Calculated properties

* ordered Mo0.5W0.5S3 (P4cc, no. 103): r2SCAN+D3(BJ) (remark: doubtful: the cell and its end members may not have kept one structure) formation energy referenced to the P4/ncc phases of WS3 and MoS3 -0.364 meV atom⁻¹